Calculated properties

r²SCAN on r²SCAN+rVV10 geometries run on phosphorus-doped 2H-MoSe₂ (P63/mmc) at a doping level of 3.2×10²⁰ atoms/cm³ (1% Se-site substitution), bulk layered material, ordered neutral dopants, lattice constants fixed at pristine r2SCAN+rVV10 values, SOC neglected (remark: the same calculation in HSE06 missed its lab check) finished: optical mass m_opt of the pristine host in the rigid-band approximation (RBA) at equivalent hole doping = 0.960 m_0, unscreened Drude plasma frequency of the pure host with equivalent rigid-band hole doping = 0.681 eV